DFT results

[r2SCAN molecular dynamics] initially bare Ge(100), with buckled dimers (p(2×2)), then modified (added F: 3.1 per nm²), recoil ejection of GeF from the surface, kick along the outward normal to the group GeF as a whole, which has 3 Ge-Ge bonds to the surface and whose Ge lies 1.67 Å below the highest atom, 1.28 nm² cell at 0 K, one trajectory after a recoil of 5.666 eV: mag. moment on the GeF (atomic spheres, 174.07 fs) = 0.24 Bohr magnetons, mag. moment on the GeF (atomic spheres, 219.84 fs) = 0.31 Bohr magnetons